First-principles data

[HSE06] orthorhombic HfO2 (space group Pca21, No. 29), C_O–La_Hf pair, charge 0, spin 1/2, on the O site with 4 Hf at a mean 2.18 Å, about C1 symmetry, nucleus: O with 3 Hf at 2.01 to 2.22 Å, 2.81 Å from the atom with the most spin (remark: the electron may be partly the host's own): smallest-magnitude principal value of the ¹⁷O hyperfine tensor = -3.90 MHz, intermediate-magnitude principal value of the ¹⁷O hyperfine tensor = -4.10 MHz, ¹⁷O principal hyperfine coupling constant (largest in magnitude) = -15.3 MHz, core-polarization contribution to the ¹⁷O isotropic hyperfine coupling constant = 2.87 MHz
[HSE06] monoclinic ZrO2 (space group P21/c, No. 14), N_O–Y_Zr pair, charge -1, spin 1/2, on the O site with 4 Zr at a mean 2.21 Å, about C1 symmetry, nucleus: O with 3 Zr at 2.14 to 2.21 Å and 1 Y at 2.25 Å, 2.75 Å from the atom with the most spin (remark: this charge is never the stable one): smallest-magnitude principal value of the ¹⁷O hyperfine tensor = -2.48 MHz, intermediate-magnitude principal value of the ¹⁷O hyperfine tensor = -2.69 MHz, ¹⁷O principal hyperfine coupling constant (largest in magnitude) = -14.7 MHz, core-polarization contribution to the ¹⁷O isotropic hyperfine coupling constant = 3.05 MHz
[HSE06] α-Al2O3, Mg_Al–Si_Al pair, charge -1, spin 1/2, about C1 symmetry, nucleus: O with 3 Al at 1.80 to 1.92 Å, 2.34 Å from the atom with the most spin (remark: this charge is never the stable one): smallest-magnitude principal value of the ¹⁷O hyperfine tensor = -89.7 MHz, intermediate-magnitude principal value of the ¹⁷O hyperfine tensor = -89.8 MHz, ¹⁷O principal hyperfine coupling constant (largest in magnitude) = -126 MHz, core-polarization contribution to the ¹⁷O isotropic hyperfine coupling constant = 8.29 MHz